Simulation summary

At the HSE06 level, BaCa3Mg4Bi8 [I4mm] (remark: doubtful: it includes the strain energy of another functional's geometry) shows a mixing energy relative to BaMgBi2 and CaMgBi2 in the P4/nmm structure of -0.491 meV per atom.